Calculated properties

Si(100)-(2×1), with one OH and one H on each dimer, and every OH on the same side of the row, reaction O-H* + AlCl3 → O-AlCl2* + HCl (first ligand exchange), 1.18 nm² cell by r2SCAN+rVV10 => ZPE(TS) − ZPE(adsorbed reactants) -0.08 eV, ZPE correction to the TS energy (relative to separated reactants) -0.02 eV, ΔZPE of adsorption prior to reaction 0.06 eV, ZPE(separated products) − ZPE(separated reactants) -0.07 eV